VWGe (space group No. 189) by HSE06 -> DOS near EF (about ±0.2 eV) 0.311 states/eV per atom
MoO2I2 (space group C2/c) by rVV10 -> volume per atom 25 Å3/atom